With PET-OMat-S (machine-learned potential), we obtain for A15 V$_3$Pt (+1% [001] uniaxial strain) an energy relative to the unstrained structure of 1.304 meV atom⁻¹ and a tension-positive uniaxial stress of 3.000 GPa.
With PBE, we obtain for w-indium mononitride (+1.5% [0001] uniaxial strain) an energy relative to the unstrained structure of 1.823 meV atom⁻¹ and a tension-positive uniaxial stress of 2.587 GPa.
Calculations on Cd3HgTe4 (space group Cm) (-1% biaxial strain in the (100) plane) with Stillinger-Weber (force field) yield an energy relative to the unstrained structure of 1.682 meV atom⁻¹ and a mean in-plane stress σ$_∥$ (positive = tensile) of -0.798 GPa.
With PET-OMat-S (machine-learned potential), we obtain for La2O2Se (space group P-3m1) (+2% uniaxial strain along [0001]) an energy relative to the unstrained structure of 3.133 meV atom⁻¹ and a tension-positive uniaxial stress of 2.348 GPa.